MgLaY (space group I4mm, No. 107); LDA (remark: doubtful: it includes the strain energy of another functional's geometry); enthalpy of mixing ΔH_mix from the P4/mmm end members MgLa2 and MgY2 -1.798 meV/atom